| Compound | Space group | Method | Result |
|---|---|---|---|
| CoPd$_{6}$Cu$_{5}$ | Immm, orthorhombic | r²SCAN | unscreened plasma frequency 4.80 eV; RMS Fermi velocity 4.86 ×10⁵ m/s; electrical resistivity times electron MFP 14.0 ×10⁻¹⁶ Ω m²; lowest plasma frequency ω$_{p}$ 4.64 eV; plasma frequency along the direction where it is highest 4.90 eV; resistivity scaling figure of merit ρλ for the best axis 12.6 ×10⁻¹⁶ Ω m² |
| titanium diarsenide (TiAs$_{2}$) | Pnma, orthorhombic | r²SCAN | unscreened plasma frequency 1.80 eV; RMS Fermi velocity 3.21 ×10⁵ m/s; electrical resistivity times electron MFP 53.2 ×10⁻¹⁶ Ω m²; lowest plasma frequency ω$_{p}$ 1.31 eV; plasma frequency along the direction where it is highest 2.04 eV; resistivity scaling figure of merit ρλ for the best axis 41.4 ×10⁻¹⁶ Ω m² |
| Sc$_{8}$C$_{3}$OSe$_{4}$ | R$\bar{3}$m, rhombohedral | r²SCAN | unscreened plasma frequency 3.23 eV; RMS Fermi velocity 4.60 ×10⁵ m/s; electrical resistivity times electron MFP 22.8 ×10⁻¹⁶ Ω m²; lowest plasma frequency ω$_{p}$ 2.47 eV; plasma frequency along the direction where it is highest 3.54 eV; resistivity scaling figure of merit ρλ for the best axis 19.3 ×10⁻¹⁶ Ω m² |
| MgNiGa$_{4}$ | Cmcm, orthorhombic | r²SCAN | unscreened plasma frequency 5.99 eV; RMS Fermi velocity 8.45 ×10⁵ m/s; electrical resistivity times electron MFP 12.3 ×10⁻¹⁶ Ω m²; lowest plasma frequency ω$_{p}$ 4.78 eV; plasma frequency along the direction where it is highest 6.93 eV; resistivity scaling figure of merit ρλ for the best axis 9.91 ×10⁻¹⁶ Ω m² |
| SrAg$_{4}$Bi | F$\bar{4}$3m, cubic | r²SCAN | unscreened plasma frequency 3.85 eV; RMS Fermi velocity 6.49 ×10⁵ m/s; electrical resistivity times electron MFP 21.9 ×10⁻¹⁶ Ω m² |
| CaScZn$_{17}$ | R3m, rhombohedral | r²SCAN | unscreened plasma frequency 4.01 eV; RMS Fermi velocity 6.25 ×10⁵ m/s; electrical resistivity times electron MFP 20.4 ×10⁻¹⁶ Ω m²; lowest plasma frequency ω$_{p}$ 3.70 eV; plasma frequency along the direction where it is highest 4.15 eV; resistivity scaling figure of merit ρλ for the best axis 19.1 ×10⁻¹⁶ Ω m² |
| tetragonal La2CoNiC | P4/mmm | r²SCAN | unscreened plasma frequency 3.06 eV; RMS Fermi velocity 3.81 ×10⁵ m/s; electrical resistivity times electron MFP 21.4 ×10⁻¹⁶ Ω m²; lowest plasma frequency ω$_{p}$ 2.77 eV; plasma frequency along the direction where it is highest 3.19 eV; resistivity scaling figure of merit ρλ for the best axis 19.2 ×10⁻¹⁶ Ω m² |
| Y$_{2}$Mg$_{3}$Ag$_{4}$ | P$\bar{3}$m1, trigonal | r²SCAN | unscreened plasma frequency 4.56 eV; RMS Fermi velocity 5.26 ×10⁵ m/s; electrical resistivity times electron MFP 13.7 ×10⁻¹⁶ Ω m²; lowest plasma frequency ω$_{p}$ 4.48 eV; plasma frequency along the direction where it is highest 4.60 eV; resistivity scaling figure of merit ρλ for the best axis 13.6 ×10⁻¹⁶ Ω m² |
| Sc8CO4N3 | R-3m | r²SCAN | unscreened plasma frequency 5.33 eV; RMS Fermi velocity 7.28 ×10⁵ m/s; electrical resistivity times electron MFP 12.8 ×10⁻¹⁶ Ω m²; lowest plasma frequency ω$_{p}$ 4.98 eV; plasma frequency along the direction where it is highest 5.50 eV; resistivity scaling figure of merit ρλ for the best axis 12.4 ×10⁻¹⁶ Ω m² |
| In$_{4}$Ge | C2/m, monoclinic | r²SCAN | unscreened plasma frequency 8.44 eV; RMS Fermi velocity 13.3 ×10⁵ m/s; electrical resistivity times electron MFP 9.63 ×10⁻¹⁶ Ω m²; lowest plasma frequency ω$_{p}$ 7.98 eV; plasma frequency along the direction where it is highest 8.67 eV; resistivity scaling figure of merit ρλ for the best axis 9.05 ×10⁻¹⁶ Ω m² |
| Ca2Pd4AgGa3 | P-4m2 | r²SCAN | unscreened plasma frequency 4.54 eV; RMS Fermi velocity 6.48 ×10⁵ m/s; electrical resistivity times electron MFP 16.1 ×10⁻¹⁶ Ω m²; lowest plasma frequency ω$_{p}$ 4.43 eV; plasma frequency along the direction where it is highest 4.75 eV; resistivity scaling figure of merit ρλ for the best axis 15.9 ×10⁻¹⁶ Ω m² |
| Ba$_{4}$CaB$_{3}$N$_{6}$ | Im$\bar{3}$m, cubic | r²SCAN | unscreened plasma frequency 1.64 eV; RMS Fermi velocity 1.44 ×10⁵ m/s; electrical resistivity times electron MFP 32.9 ×10⁻¹⁶ Ω m² |
| Mg$_{5}$PdIn$_{6}$ | Immm, orthorhombic | r²SCAN | unscreened plasma frequency 7.32 eV; RMS Fermi velocity 11.2 ×10⁵ m/s; electrical resistivity times electron MFP 10.8 ×10⁻¹⁶ Ω m²; lowest plasma frequency ω$_{p}$ 7.07 eV; plasma frequency along the direction where it is highest 7.79 eV; resistivity scaling figure of merit ρλ for the best axis 9.94 ×10⁻¹⁶ Ω m² |
| Y2Ni4PtGe3 | P-4m2 | r²SCAN | unscreened plasma frequency 4.42 eV; RMS Fermi velocity 4.29 ×10⁵ m/s; electrical resistivity times electron MFP 11.2 ×10⁻¹⁶ Ω m²; lowest plasma frequency ω$_{p}$ 3.06 eV; plasma frequency along the direction where it is highest 4.97 eV; resistivity scaling figure of merit ρλ for the best axis 9.01 ×10⁻¹⁶ Ω m² |
| La$_{6}$RuZn$_{5}$ | Immm, orthorhombic | r²SCAN | unscreened plasma frequency 3.01 eV; RMS Fermi velocity 3.50 ×10⁵ m/s; electrical resistivity times electron MFP 20.3 ×10⁻¹⁶ Ω m²; lowest plasma frequency ω$_{p}$ 2.81 eV; plasma frequency along the direction where it is highest 3.33 eV; resistivity scaling figure of merit ρλ for the best axis 16.7 ×10⁻¹⁶ Ω m² |
| MgZrAg$_{2}$ | Fm$\bar{3}$m, cubic | r²SCAN | unscreened plasma frequency 4.24 eV; RMS Fermi velocity 5.59 ×10⁵ m/s; electrical resistivity times electron MFP 16.0 ×10⁻¹⁶ Ω m² |
| Ti$_{2}$Rh$_{3}$Sn$_{2}$ | R3m, rhombohedral | r²SCAN | unscreened plasma frequency 1.34 eV; RMS Fermi velocity 1.19 ×10⁵ m/s; electrical resistivity times electron MFP 35.8 ×10⁻¹⁶ Ω m²; lowest plasma frequency ω$_{p}$ 1.28 eV; plasma frequency along the direction where it is highest 1.45 eV; resistivity scaling figure of merit ρλ for the best axis 29.0 ×10⁻¹⁶ Ω m² |
| PdPt2B | Cmcm | r²SCAN | unscreened plasma frequency 4.95 eV; RMS Fermi velocity 5.40 ×10⁵ m/s; electrical resistivity times electron MFP 11.9 ×10⁻¹⁶ Ω m²; lowest plasma frequency ω$_{p}$ 4.49 eV; plasma frequency along the direction where it is highest 5.70 eV; resistivity scaling figure of merit ρλ for the best axis 9.28 ×10⁻¹⁶ Ω m² |
| Zr$_{5}$RuRh$_{4}$ | P4/mmm, tetragonal | r²SCAN | unscreened plasma frequency 5.40 eV; RMS Fermi velocity 4.83 ×10⁵ m/s; electrical resistivity times electron MFP 8.60 ×10⁻¹⁶ Ω m²; lowest plasma frequency ω$_{p}$ 5.20 eV; plasma frequency along the direction where it is highest 5.50 eV; resistivity scaling figure of merit ρλ for the best axis 8.28 ×10⁻¹⁶ Ω m² |
| MoNi$_{4}$Rh | C2/m, monoclinic | r²SCAN | unscreened plasma frequency 3.77 eV; RMS Fermi velocity 2.65 ×10⁵ m/s; electrical resistivity times electron MFP 10.0 ×10⁻¹⁶ Ω m²; lowest plasma frequency ω$_{p}$ 3.50 eV; plasma frequency along the direction where it is highest 4.20 eV; resistivity scaling figure of merit ρλ for the best axis 8.27 ×10⁻¹⁶ Ω m² |
| CoCu2 | Cmcm | r²SCAN | unscreened plasma frequency 5.08 eV; RMS Fermi velocity 4.83 ×10⁵ m/s; electrical resistivity times electron MFP 10.1 ×10⁻¹⁶ Ω m²; lowest plasma frequency ω$_{p}$ 3.54 eV; plasma frequency along the direction where it is highest 6.24 eV; resistivity scaling figure of merit ρλ for the best axis 7.10 ×10⁻¹⁶ Ω m² |
| SrY$_{3}$Zn$_{4}$ | P4/mmm, tetragonal | r²SCAN | unscreened plasma frequency 3.92 eV; RMS Fermi velocity 4.36 ×10⁵ m/s; electrical resistivity times electron MFP 14.9 ×10⁻¹⁶ Ω m²; lowest plasma frequency ω$_{p}$ 3.49 eV; plasma frequency along the direction where it is highest 4.12 eV; resistivity scaling figure of merit ρλ for the best axis 13.5 ×10⁻¹⁶ Ω m² |
| CaCu$_{2}$Zn$_{2}$ | I4/mmm, tetragonal | r²SCAN | unscreened plasma frequency 6.01 eV; RMS Fermi velocity 7.37 ×10⁵ m/s; electrical resistivity times electron MFP 10.6 ×10⁻¹⁶ Ω m²; lowest plasma frequency ω$_{p}$ 4.55 eV; plasma frequency along the direction where it is highest 6.62 eV; resistivity scaling figure of merit ρλ for the best axis 8.85 ×10⁻¹⁶ Ω m² |
| Ti$_{2}$TaNi$_{9}$ | P4/mmm, tetragonal | r²SCAN | unscreened plasma frequency 2.89 eV; RMS Fermi velocity 2.09 ×10⁵ m/s; electrical resistivity times electron MFP 14.6 ×10⁻¹⁶ Ω m²; lowest plasma frequency ω$_{p}$ 2.72 eV; plasma frequency along the direction where it is highest 2.97 eV; resistivity scaling figure of merit ρλ for the best axis 13.4 ×10⁻¹⁶ Ω m² |
| Zr$_{4}$SnC$_{3}$ | P6$_{3}$/mmc, hexagonal | r²SCAN | unscreened plasma frequency 3.94 eV; RMS Fermi velocity 5.80 ×10⁵ m/s; electrical resistivity times electron MFP 20.1 ×10⁻¹⁶ Ω m²; lowest plasma frequency ω$_{p}$ 3.71 eV; plasma frequency along the direction where it is highest 4.05 eV; resistivity scaling figure of merit ρλ for the best axis 19.3 ×10⁻¹⁶ Ω m² |
| Ti$_{5}$Ru$_{6}$As | Immm, orthorhombic | r²SCAN | unscreened plasma frequency 2.60 eV; RMS Fermi velocity 4.12 ×10⁵ m/s; electrical resistivity times electron MFP 32.1 ×10⁻¹⁶ Ω m²; lowest plasma frequency ω$_{p}$ 2.23 eV; plasma frequency along the direction where it is highest 3.10 eV; resistivity scaling figure of merit ρλ for the best axis 24.0 ×10⁻¹⁶ Ω m² |
| W$_{4}$Al$_{11}$ | P$\bar{1}$, triclinic | r²SCAN | unscreened plasma frequency 2.59 eV; RMS Fermi velocity 3.62 ×10⁵ m/s; electrical resistivity times electron MFP 29.5 ×10⁻¹⁶ Ω m²; lowest plasma frequency ω$_{p}$ 1.83 eV; plasma frequency along the direction where it is highest 3.04 eV; resistivity scaling figure of merit ρλ for the best axis 23.3 ×10⁻¹⁶ Ω m² |
| Co$_{7}$Ni$_{9}$ | Pm$\bar{3}$m, cubic | r²SCAN | unscreened plasma frequency 6.84 eV; RMS Fermi velocity 4.49 ×10⁵ m/s; electrical resistivity times electron MFP 6.42 ×10⁻¹⁶ Ω m²; degree of transport spin polarisation 53 % |
| CuPd$_{4}$Se$_{8}$ | F$\bar{4}$3m, cubic | r²SCAN | unscreened plasma frequency 2.58 eV; RMS Fermi velocity 3.75 ×10⁵ m/s; electrical resistivity times electron MFP 28.1 ×10⁻¹⁶ Ω m² |
| CaScAu$_{2}$ | P4/mmm, tetragonal | r²SCAN | unscreened plasma frequency 5.96 eV; RMS Fermi velocity 6.73 ×10⁵ m/s; electrical resistivity times electron MFP 9.97 ×10⁻¹⁶ Ω m²; lowest plasma frequency ω$_{p}$ 5.72 eV; plasma frequency along the direction where it is highest 6.42 eV; resistivity scaling figure of merit ρλ for the best axis 8.75 ×10⁻¹⁶ Ω m² |
| Ca$_{5}$Au$_{2}$Bi | I4/mcm, tetragonal | r²SCAN | unscreened plasma frequency 2.14 eV; RMS Fermi velocity 3.29 ×10⁵ m/s; electrical resistivity times electron MFP 37.6 ×10⁻¹⁶ Ω m²; lowest plasma frequency ω$_{p}$ 2.06 eV; plasma frequency along the direction where it is highest 2.17 eV; resistivity scaling figure of merit ρλ for the best axis 36.4 ×10⁻¹⁶ Ω m² |
| Sr$_{3}$La$_{2}$Pt$_{4}$Zn$_{2}$ | P$\bar{3}$m1, trigonal | r²SCAN+rVV10 | unscreened plasma frequency 2.79 eV; RMS Fermi velocity 4.38 ×10⁵ m/s; electrical resistivity times electron MFP 31.4 ×10⁻¹⁶ Ω m²; lowest plasma frequency ω$_{p}$ 2.13 eV; plasma frequency along the direction where it is highest 3.07 eV; resistivity scaling figure of merit ρλ for the best axis 27.2 ×10⁻¹⁶ Ω m² |